First-principles data

| crystal | space group | theory | result |
|---|---|---|---|
| monoclinic C4H10Cl2NOP | P21/c | r2SCAN+rVV10 shifted to the HSE06 gap | refractive index in the long-wavelength limit 1.61; clamped-ion dielectric permittivity ε(∞) 2.60; n at 589 nm 1.63; birefringence in the long-wavelength limit 0.040; Δn at 589 nm 0.043; constringence 57 |
| LaCoNi4 | Cmmm | r2SCAN + spin-orbit coupling | La orbital magnetic moment (spin quantization axis along a) -0.005 Bohr magnetons; Co orbital magnetic moment (spin quantization axis along a) 0.072 Bohr magnetons; orbital moment per La atom (M ∥ c) -0.005 Bohr magnetons; orbital moment per Co atom (M ∥ c) 0.093 Bohr magnetons |
| tetragonal AgTl2AsCl6 | I4/m | r2SCAN+rVV10 | n-type DOS effective mass 1.3 m0; conduction-band effective DOS at 300 K 3.5e+19 cm^-3; energy separation between the two lowest conduction bands 1.50 eV; hole effective mass mp* 0.51 m0; DOS effective mass m*_DOS (holes) 0.99 m0; Nv at 300 K 2.5e+19 cm^-3 |
| tetragonal PdCo2Ti | P4/mmm | r2SCAN | net magnetic moment μ 0.45 Bohr magnetons per atom |
| Na3CeU2Se6 | C2/m | r2SCAN+rVV10 | μ_0M_s 0.25 T |
| orthorhombic Al7Ag5Sr | Imm2 | r2SCAN | intensity reflection coefficient at 450 nm 67 %; intensity reflection coefficient at 550 nm 66 %; intensity reflection coefficient at 633 nm 66 %; intensity reflection coefficient at 650 nm 66 % |
| Ca3Ag2Al9 | Immm | r2SCAN | electric field gradient (EFG) Vzz at silver nuclei 2.53 ×10²¹ V/m²; asymmetry parameter of the electric field gradient at Ag 1 |
| monoclinic Al2MgBa2 | C2/m | r2SCAN | avg. Bader vol. (Ba) 33.2 Å³; avg. Bader vol. (Mg) 13.5 Å³; avg. Bader vol. (Al) 44.8 Å³ |
| monoclinic PtNi3Si4 | Pm | r2SCAN | bulk modulus B 183 GPa |
| hexagonal CrScP | P-62m | r2SCAN | net magnetic moment μ 0.00 Bohr magnetons per atom |
| tetragonal Pt3NbLa2Ge4 | P-4m2 | r2SCAN | Pt–Ge nearest-neighbor distance 2.51 Å; Nb–Ge nearest-neighbor distance 2.62 Å; La–Pt nearest-neighbor distance 3.30 Å |
| Ta2FePt6 | C2/m | r2SCAN | magnitude of the spin contribution to the iron magnetic moment in the presence of SOC 2.75 Bohr magnetons |
| rhombohedral UPm6O12 | R-3 | r2SCAN | n-type DOS effective mass 21 m0; conduction-band effective DOS at 300 K 2.5e+21 cm^-3; energy separation between the two lowest conduction bands 0.71 eV; hole effective mass mp* 4.0 m0; DOS effective mass m*_DOS (holes) 14 m0; Nv at 300 K 1.4e+21 cm^-3 |
| monoclinic Pd2Sc2Ge | C2/c | r2SCAN | Sc 3d orbital occupancy per atom 1.7; centroid of the occupied Sc 3d PDOS (EF = 0) -2.18 eV; Pd 4d orbital occupancy per atom 9.3; centroid of the occupied Pd 4d PDOS (EF = 0) -3.56 eV; Ge 4s orbital occupancy per atom 1.4; centroid of the occupied Ge 4s PDOS (EF = 0) -9.03 eV |
| monoclinic TlRb3O3 | P21/c | r2SCAN | energy above the hull (EAH) 0.0 meV/atom; cohesive energy of the solid 3.04 eV/atom; ρ 5.27 g/cm3; DFT+SOC formation energy -1.201 eV/atom |
| orthorhombic FeCoBiO5 | Pbam | r2SCAN+U | elastic stiffness constant C44 66.3 GPa; elastic stiffness constant C55 85.9 GPa; elastic stiffness constant C66 53.9 GPa |
| orthorhombic GaLaOS2 | Pca21 | r2SCAN | mh* (∥ c) 1.2 m0; hole eff. mass (a direction) 1.2 m0; hole mass along the b-axis 1.8 m0 |
| orthorhombic MnNdSi2 | Cmcm | r2SCAN | electric field gradient (EFG) Vzz at manganese nuclei 0.73 ×10²¹ V/m²; asymmetry parameter of the electric field gradient at Mn 0.68; absolute value of the nuclear quadrupole coupling constant of manganese 5.84 MHz; highest nuclear quadrupole resonance frequency of manganese 1.63 MHz |
| orthorhombic CdNa2Br2Cl2 | Cmmm | r2SCAN+rVV10 shifted to the HSE06 gap | refractive index n along [100] at λ = 589 nm 1.80; refractive index n along [010] at λ = 589 nm 1.77; index of refraction for c-polarized light (589 nm) 1.81 |
| monoclinic TcK2CsBr8 | P2/m | r2SCAN+rVV10 | computed VBM–CBM gap 0.21 eV |
| orthorhombic Au6Pd5Zr | Cmmm | r2SCAN | ρ × λ (worst axis) 22.6 ×10⁻¹⁶ Ω m² |
| rhombohedral SnFe3Mg2 | R-3m | r2SCAN | Drude plasma energy ħΩ_p 2.01 eV; √⟨v_F²⟩ 1.99 ×10⁵ m/s; λ × ρ0 26.6 ×10⁻¹⁶ Ω m²; lowest plasma frequency ωp 1.94 eV; ħω_p (max) 2.04 eV; ρ0λ along the best axis 24.8 ×10⁻¹⁶ Ω m² |
| triclinic C26H16N4O4 | P-1 | r2SCAN+rVV10 | elastic stiffness constant C24 2.9 GPa; elastic stiffness constant C25 -0.5 GPa; elastic stiffness constant C26 -3.3 GPa; elastic stiffness constant C34 2.8 GPa; elastic stiffness constant C35 0.3 GPa; elastic stiffness constant C36 4.1 GPa |
| monoclinic Cu2Rb3CsP2 | Pm | r2SCAN+rVV10 | mh at 16° to [100] 1.6 m0; hole mass along the b-axis 1.8 m0; hole effective mass at 16° from the c* axis 4.0 m0 |
| rhombohedral ordered CaI0.5Br1.5 | R-3m | r2SCAN+rVV10 | ΔE(VB1–VB2) 0.14 eV |
| Ba6AgIn3 | P21/m | r2SCAN | electric field gradient (EFG) Vzz at silver nuclei 5.09 ×10²¹ V/m²; asymmetry parameter of the electric field gradient at Ag 0.57 |
| Sr3Mn2GaO9 | P-3m1 | r2SCAN+U | DOS at the Fermi level 0.21 per eV per atom |
| LaMoO4 | C2/c | r2SCAN+U shifted to the HSE06 gap | refractive index in the long-wavelength limit 2.25; clamped-ion dielectric permittivity ε(∞) 5.05; n at 589 nm 2.38; birefringence in the long-wavelength limit 0.097; Δn at 589 nm 0.074; optical absorption edge at 1 μm⁻¹ (direct transitions only) 2.16 eV |
| InHfS2 | R3m | r2SCAN | ε″ (interband, 3 eV) 12; ε″ (interband, 5 eV) 5.8 |
| monoclinic Nd2Br3 | C2/m | r2SCAN+rVV10 | n-type DOS effective mass 2.2 m0; conduction-band effective DOS at 300 K 8e+19 cm^-3; energy separation between the two lowest conduction bands 0.14 eV; hole effective mass mp* 3.1 m0; DOS effective mass m*_DOS (holes) 4.1 m0; Nv at 300 K 2.1e+20 cm^-3 |
| triclinic Cd2AgBaF8 | P-1 | r2SCAN | me* 37.00 m0 |
| Ni6Pt12Cu | R-3 | r2SCAN | magnitude of the spin contribution to the nickel magnetic moment in the presence of SOC 0.96 Bohr magnetons; magnitude of the spin contribution to the platinum magnetic moment in the presence of SOC 0.26 Bohr magnetons; total spin magnetic moment with spin-orbit coupling 8.39 μB per formula unit |